Computed values

- Zr₂VS₄Te₂, two-dimensional crystal: HSE (remark: doubtful) vacuum work function 6.07 eV
- (010) Au₄InSn₂ surface (space group No. 55), 5.2 Å film: r²SCAN+SOC vacuum work function 4.29 eV